First-principles data

Q: What does rev-vdW-DF2 give for the reaction Ni(cyclo[CCHCHCHCH])(Cp)* → Ni(Cp)* + cyclo[CCHCHCHCH]* on Al/Ni-terminated NiAl(110) (remark: this method puts whole depositions too far uphill)?
A: The reaction energy (each species adsorbed separately) is -0.10 eV.

Q: What does RPBE//rev-vdW-DF2 give for the reaction Ni(Me-amd)* → Ni* + Me-amd* on Ni/Si-terminated NiSi(111) (Me-amd: N,N'-dimethylacetamidinate) (remark: this method puts whole depositions too far uphill)?
A: The reaction energy (each species adsorbed separately) is 0.15 eV.

Q: What does optB88-vdW//rev-vdW-DF2 give for Mo(NH)Cl* decomposition to MoNCl* + H* over Mo/N-terminated β-Mo2N(001) (remark: this method puts whole depositions too far uphill)?
A: The reaction energy (each species adsorbed separately) is 0.08 eV.

Task: estimate the rev-vdW-DF2 result for the elementary step CH3CH2OH* + * → CH3CHOH* + H* on W(110) (remark: not checked against measurements).
Answer: reaction energy (each species adsorbed separately) -0.52 eV

Task: estimate the rev-vdW-DF2//r2SCAN+rVV10 result for the reaction CH3* + H* → CH4(g) (recombinative desorption) at two neighbouring top atoms (Ga-CH3 and Ga-H) on otherwise H-terminated GaN(0001) with one Mg atom substituted at the nearest equivalent top-layer site not bonded to the reaction site (θ_H = 0.75 ML, cell area 1.05 nm²) (remark: not checked against measurements; other bonds change too; the surface rearranged as it relaxed).
Answer: reaction energy (to the separated products) -0.09 eV and reaction energy (to the adsorbed products, before desorption) -0.31 eV

Q: What does rev-vdW-DF2//r2SCAN+rVV10 give for the reaction [CH2O3S]H* + RuO4 → [CH2O3S]ORuO2(OH)* at a full inhibitor layer of methanesulfonic acid (bound by MeSO3H + OH* → CH3SO3* + H2O; 0.7 per nm²) on SiOCH, modeled as methylated amorphous SiO2 with 2.8 Si-CH3 and 1.4 OH per nm² (1.45 nm² periodic slab model) (remark: not checked against measurements; one patch of a glass that a learned potential made; the slab may have a lower form)?
A: The reaction energy (from the separated reactants to the adsorbed products) is -0.57 eV.

Q: What does rev-vdW-DF2 on r2SCAN+rVV10 geometries give for the reaction Ge-O + H2O → Ge-OH + H-O of one molecule with one Ge-O bond in GeO2 glass (minimum over the sampled bonds of this type) (remark: the same calculation in r2SCAN+rVV10 missed its lab check on reaction energies; a learned potential made the glass)?
A: The reaction energy (from the free gas and the empty glass, negative if favourable) is -0.78 eV.

Task: estimate the RPBE//r2SCAN+rVV10 result for the etch step (*Si)2SiCl2 + Cl(g) → (*Si)SiCl3 + *Si• (Cl• breaking the Si-Si back bond; once the site has reacted with 1 Cl2) on Si(111) whose top-layer Si atoms each carry one Cl (in-plane supercell area: 1.15 nm2) (remark: not checked against measurements; an adsorbed atom starts beneath the surface; includes the strain of a crowded layer; its electronic state is in doubt; other bonds change too; without the halogen atom's spin-orbit coupling).
Answer: reaction energy (from the separated reactants to the product) -2.89 eV

Q: What does rev-vdW-DF2//r2SCAN+rVV10 give for the reaction O-H* + Hf(NMe2)4 → O-Hf(NMe2)3* + HNMe2 (Hf(NMe2)4 = tetrakis(dimethylamido)hafnium) at a full inhibitor layer of aniline (bound by aniline + OH* → C6H6N* + H2O; 2.7 per nm²), less one molecule per cell, on amorphous MoO3 with 4.1 OH per nm² (a model of molybdenum's native oxide) (1.46 nm² cell) (remark: not checked against measurements; one patch of a glass that a learned potential made)?
A: The reaction energy (from the separated reactants to the adsorbed products) is -2.67 eV and the reaction energy (from the separated reactants to the separated products) is -1.80 eV.

Q: What does rev-vdW-DF2 give for the dissociation step *MoO(CH2CHCHCH2) → *MoO + *CH2CHCHCH2 on the (110) facet of Mo (remark: this method puts whole depositions too far uphill; close to its periodic image, so may depend on the cell's size)?
A: The reaction energy (each species adsorbed separately) is 0.51 eV.

Task: estimate the RPBE//rev-vdW-DF2 result for Ru(0001): SiH2OC(CH3)(CHC(CH3)(O))* -> SiHOC(CH3)(CHC(CH3)(O))* + H* (remark: not checked against measurements).
Answer: reaction energy (each species adsorbed separately) -0.09 eV

Q: What does RPBE//r2SCAN+rVV10 give for the reaction O-H* + (O)2AlMe* → (O)3Al* + CH4 (later ligand exchange; following O-H* + AlMe3 → O-AlMe2* + CH4 and then O-H* + O-AlMe2* → (O)2AlMe* + CH4; the grafted Al is bonded to one Al, two O and one OH of the surface) on hydroxyl-terminated α-Al2O3(0001), 15.3 bridging OH per nm² (1.37 nm² simulation cell) (remark: not checked against measurements)?
A: The reaction energy (to the separated products) is 1.50 eV and the reaction energy (to the separated products, at the best site found) is 1.17 eV.

Q: What does RPBE//r2SCAN+rVV10 give for the reaction MoF6 → MoF5* + F* (dissociative adsorption) on Ir(111) clean surface (1.02 nm² simulation cell) (remark: not checked against measurements; other bonds change too)?
A: The reaction energy (from the separated reactants to the product) is 1.11 eV.

Task: estimate the HSE06-D3(BJ)//r2SCAN+rVV10 result for the reaction Ga(CH3)3(g) → Ga(CH3)2* + CH3* (dissociative adsorption; Ga(CH3)2 goes to the N atom and CH3 to the Al atom) at two bonded surface atoms (bare Al and bare N) on adsorbate-free GaN(10-10) (1.32 nm² simulation cell) (remark: not checked against measurements).
Answer: reaction energy (from the separated reactants to the product) -2.69 eV

Q: What does HSE06-D3(BJ)//r2SCAN+rVV10 give for the reaction H* + Cl* → HCl(g) (recombinative desorption) at the two atoms of one dimer (Si-H and Ge-Cl) on otherwise clean silicon (001)-(2×1) surface (2.36 nm² simulation cell) (remark: not checked against measurements)?
A: The reaction energy (to the separated products) is 2.25 eV.

Task: estimate the rev-vdW-DF2 on r2SCAN+rVV10 geometries result for the reaction Si-O + H2O → Si-OH + H-O of one molecule with one Si-O bond in Al2SiO5 glass (representative scissile bond of 1.6 Å, attacked Si center 4-fold coordinated by O, departing O 2-fold by Si with a bond angle of 137°) (remark: the same calculation in r2SCAN+rVV10 missed its lab check on reaction energies; a learned potential made the glass; other bonds change too; the search is unsure in glasses with a metal; the attacked bond doesn't fully break).
Answer: reaction energy (from the free gas and the empty glass, negative if favourable) 0.84 eV

Q: What does PBE0-D3(BJ) on r2SCAN+rVV10 geometries give for the reaction Y-O + H2O → Y-OH + H-O of one molecule with one Y-O bond in Y2O3 glass (at one 2.27 Å bond picked for a low product and as typical, with the attacked Y bonded to 7 O, and the leaving O to 4 Y at angles of 93°, 123° and 133° to the bond) (remark: the same calculation in r2SCAN+rVV10 missed its lab check on reaction energies; a learned potential made the glass; other bonds change too; the search is unsure in glasses with a metal; the attacked bond doesn't fully break)?
A: The reaction energy (from the free gas and the empty glass, negative if favourable) is -1.47 eV.

Q: What does optB88-vdW//rev-vdW-DF2 give for the dissociation of Al(CH3CH(CH2)CH3)Cl* into AlCl* and CH3CH(CH2)CH3* on Al/Ir-terminated IrAl(110) (remark: this method puts whole depositions too far uphill)?
A: The reaction energy (each species adsorbed separately) is -0.10 eV.

Task: estimate the r2SCAN+rVV10//rev-vdW-DF2 result for the reaction CH3O* → CH3* + O* on Si-terminated NiSi2(111) (remark: not checked against measurements).
Answer: reaction energy (each species adsorbed separately) -0.21 eV

Task: estimate the rev-vdW-DF2//r2SCAN+rVV10 result for the reaction HfCp(NMe2)3 → C11H22HfN3* + H* (by C-H scission; HfCp(NMe2)3 = (cyclopentadienyl)tris(dimethylamido)hafnium) on clean Cu(111) surface (0.88 nm² periodic slab model) (remark: not checked against measurements).
Answer: reaction energy (from the separated reactants to the adsorbed products) -0.50 eV

Q: What does RPBE//rev-vdW-DF2 give for the splitting of surface-bound SiCl3N(CH3)2 into surface-bound SiCl2N(CH3)2 and one chlorine adatom on the silicon/titanium-terminated (131) face of C54 TiSi2 (a-axis shortest, c-axis longest) (remark: not checked against measurements)?
A: The reaction energy (each species adsorbed separately) is -1.98 eV.

Q: What does RPBE//rev-vdW-DF2 give for the elementary step CH3NC(CH3)NCH2* + * → CH3NC(CH3)NCH* + H* on Ni(111) (remark: not checked against measurements)?
A: The reaction energy (each species adsorbed separately) is 0.04 eV.

Task: estimate the r2SCAN+rVV10 result for the ligand transfer F* + Ga(NMe2)3 → NMe2* + GaF(NMe2)2, which hands NMe2 to a top Hf atom (originally bonded to 5 F and 1 O) on a-HfO2 with an areal fluorine density of 6.7×10¹⁴ cm⁻² (in-plane supercell area: 1.19 nm2) (remark: not checked against measurements; one patch of a glass that a learned potential made; the product has a lower form; the surface is metastable, as it has a lower form).
Answer: reaction energy (from the separated reactants to the separated products) 0.35 eV and desorption energy of the gaseous product 1.44 eV

Q: What does RPBE//rev-vdW-DF2 give for HCN(a) → CN(a) + H(a) on Al3Sc(111)-Al/Sc (remark: not checked against measurements; the surface itself rearranges)?
A: The reaction energy (each species adsorbed separately) is 0.12 eV.

Q: What does RPBE//rev-vdW-DF2 give for the reaction of Ti(N(CH3)2)2Cl2* with AlCl2* to give Ti(N(CH3)2)2Cl* and AlCl3* on Al-terminated γ-TiAl(110) (remark: this method puts whole depositions too far uphill)?
A: The reaction energy (each species adsorbed separately) is -0.14 eV.

Q: What does rev-vdW-DF2//r2SCAN+rVV10 give for the reaction AlMe3 → C3H8Al* + H* (by C-H scission; AlMe3 = trimethylaluminium) on Cu2O(100) with 5.6 bridging OH per 100 Å² (model for the native oxide on copper) (1.43 nm² periodic slab model) (remark: not checked against measurements)?
A: The reaction energy (from the separated reactants to the adsorbed products) is -0.71 eV.

Task: estimate the ωB97M-V//r2SCAN+rVV10 result for the etch step *Ga + *OH + HCl(g) → *Ga-Cl + H2O(g) (HCl turning OH into H2O, with its Cl going to Ga; once the site has reacted with 1 HCl) on pristine amorphous InGaZnO4 surface (in-plane supercell area: 1.16 nm2) (remark: not checked against measurements; one patch of a glass that a learned potential made; other bonds change too).
Answer: reaction energy (from the separated reactants to the separated products, at the best site found) -0.68 eV

Task: estimate the rev-vdW-DF2//r2SCAN+rVV10 result for the etch step HCl(g) → Cl (on 1 Zr) + H (on 1 O) (HCl splitting its H-Cl bond, starting over Zr and O) on clean monoclinic ZrO2(-111) surface (in-plane supercell area: 1.33 nm2) (remark: not checked against measurements).
Answer: reaction energy (from the separated reactants to the product) -1.81 eV

Q: What does r2SCAN+rVV10 give for the ligand transfer F* + Al(C2H5)3 → C2H5* + AlF(C2H5)2, which hands C2H5 to a top Zn atom (originally bonded to 4 F and 1 O) on (10-10) surface of fluorinated wurtzite-type ZnO, 11.9 F atoms/nm² (in-plane supercell area: 1.34 nm2) (remark: not checked against measurements; the surface is metastable, as it has a lower form)?
A: The reaction energy (from the separated reactants to the separated products) is -0.56 eV.

Q: What does RPBE//r2SCAN+rVV10 give for the reaction O-H* + HfCp(NMe2)3 → O-Hf(C5H5)(NMe2)2* + HNMe2 (with further changes of bonds; HfCp(NMe2)3 = (cyclopentadienyl)tris(dimethylamido)hafnium) on TiN(111) with a full monolayer of O at the next-layer N lattice sites and 1/3 ML H bonded to O (0.93 nm² periodic slab model) (remark: not checked against measurements; other bonds change too)?
A: The reaction energy (from the separated reactants to the separated products) is -1.25 eV.

Task: estimate the optB88-vdW//r2SCAN+rVV10 result for the reaction N-H* + HfCp2Cl2 → N-Hf(C5H5)2Cl* + HCl (HfCp2Cl2 = dichlorobis(cyclopentadienyl)hafnium) on amorphous Si3N4 with 4.3 NH2 and 4.3 NH per 100 Å² of surface (1.16 nm² periodic slab model) (remark: not checked against measurements; its edge-sharing tetrahedra may be unusually reactive; one patch of a glass that a learned potential made; the adsorbed by-product has given its proton to another atom; the slab has a lower form).
Answer: reaction energy (from the separated reactants to the adsorbed products) -0.96 eV and desorption energy of the gaseous product 1.33 eV

Q: What does optB88-vdW//r2SCAN+rVV10 give for the reaction O-H* + RuCpEt(CO)2 → O-Ru(C5H5)(CO)2* + C2H6 (RuCpEt(CO)2 = dicarbonyl(cyclopentadienyl)(ethyl)ruthenium) on native oxide of tungsten, modeled as amorphous WO3 with 4.1 OH per nm² (1.46 nm² periodic slab model) (remark: not checked against measurements; one patch of a glass that a learned potential made)?
A: The reaction energy (from the separated reactants to the adsorbed products) is -2.03 eV, the reaction energy (from the separated reactants to the separated products) is -1.64 eV and the desorption energy of the gaseous product is 0.39 eV.